Sr3Al5P [Imm2]; r2SCAN meta-GGA; formation energy per atom: -0.42 eV per atom
CuGa$_3$O$_6$ [P$\bar{1}$, No. 2]; r2SCAN meta-GGA; formation energy per atom: -1.68 eV per atom
α-diboron trioxide; r2SCAN+rVV10; formation energy per atom: -2.58 eV per atom; vs measured: formation enthalpy -1272.8 kJ/mol (α (hexagonal), single crystal)
PtAl4Ge5 [P-1]; r2SCAN meta-GGA; formation energy per atom: -0.30 eV per atom